Computed values

harmonic transition-state theory on optB88-vdW//rev-vdW-DF2 predicts that the reaction ZnCl* + H* → Zn* + HCl* on Rh(111) (remark: the same calculation in rev-vdW-DF2 missed its lab check on barriers; no saddle, and the path may rise further) has a log10 of the forward reaction rate per site in s⁻¹ at unit coverages and 200 °C of 0.0, a log10 of the forward reaction rate per site in s⁻¹ at unit coverages and 300 °C of 2.4, a log10 of the forward reaction rate per site in s⁻¹ at unit coverages and 400 °C of 4.1 and a base-10 logarithm of the per-site reverse rate constant in s⁻¹ at 300 °C and unit coverages of 12.6.

harmonic transition-state theory on optB88-vdW//rev-vdW-DF2 predicts that Al(CH₃)* dissociation into Al* and CH₃* on Mo(321) (remark: the same calculation in rev-vdW-DF2 missed its lab check on barriers) has a log10 of the rate constant of the forward reaction in s⁻¹ at 200 °C of 11.1, a log10 of the rate constant of the forward reaction in s⁻¹ at 300 °C of 11.4, a log10 of the rate constant of the forward reaction in s⁻¹ at 400 °C of 11.6 and a base-10 logarithm of the per-site reverse rate constant in s⁻¹ at 300 °C and unit coverages of 7.2.